Computed values

According to r²SCAN+rVV10, tricarbonyl(trimethylenemethane)ruthenium adsorbed on a full inhibitor layer of bis(dimethylamino)dimethylsilane (bound by SiMe2(NMe2)2 + H* → SiC4H12N* + C2H7N; 2.3 per nm²), less one molecule per cell, on hydroxylated ZrO2(-111) in the monoclinic phase, with 4.5 bridging OH/nm² (cell footprint 1.33 nm²) has a d_min(O_molecule–Zr_surface) of 2.64 Å, a h(Ru) of the precursor above the uppermost heavy atom of the unperturbed layer of 0.1 Å and a Q_Bader(adsorbate) of -0.01 e.